First-principles data

Zn2GeSe2S2 (Fmm2, no. 42), SL with (m, n) = (1, 1) by PET-MAD-S 1.6+D3(BJ) (machine-learned potential) → bulk modulus 46 GPa
LaYBr3Cl3 (P3, no. 143), SL with (m, n) = (2, 2) by MACE-MPA-0 (machine-learned potential) → bulk modulus 19 GPa